At the r2SCAN ΔSCF on r2SCAN+rVV10 geometries level, a C atom (in CH4AlO; bonded to 3 H and Al) of the adsorbed product of the step O-AlMe2* + H2O → O-AlMe(OH)* + CH4 (earlier: AlMe3 monomer binds at O-H and loses Me as CH4) on a-HfO₂ functionalized with OH at 6.7 groups/nm² (at a coverage of 0.84/nm²) (remark: its lab check passed, but had no case like this; one small patch, and a learned potential made the glass; the product may have lower forms) shows a core-level C 1s binding energy (from the vacuum level of the adsorbate-free surface, calibrated to one measured line) of 288.14 eV.
According to PBEsol ΔSCF on r2SCAN+rVV10 geometries, a C atom (in C9H17N2O3Ti; bonded to 3 H and N; one of 4 alike) of the adsorbed product of the step O-Ti(C5H5)(NMe2)2* + O3 → O-Ti(NMe2)2(C5H5O3)* (earlier: TiCp(NMe2)3 binds at O-H and loses NMe2 as HNMe2) on α-cristobalite SiO2(101) with 4.9 single silanols per nm² (coverage 0.61 per nm²) (remark: its lab check passed, but had no case like this; the product may have lower forms) has a core-level C 1s binding energy (from the vacuum level of the adsorbate-free surface, calibrated to one measured line) of 291.22 eV.